Simulation summary

When SrMg₃Cu₂ (P6/mmm) (on the lattice of SrMg3Ag2) is calculated with DFT-r2SCAN, the theoretical band gap is 0.00 eV.

When AlVCl₆ (R3̄) is calculated with DFT-HSE06, the highest Γ-point phonon frequency of the simulation cell is 341.5 1/cm, the largest local magnetic moment (spin contribution) is 1.849 μB and the E_mix (ref. VCl₃ and AlCl₃, both R3̄c) is -0.996 meV/atom.

When 1T-niobium diselenide (+0.75% uniaxial strain along [1-100]) is calculated with vdW-DF-cx, the lowest Γ-point phonon frequency excluding acoustic modes (imaginary reported as negative) is 144.9 1/cm.

When HCdOF (Pnma) is calculated with DD-RSH-CAM, the theoretical lowest direct bandgap is 6.368 eV.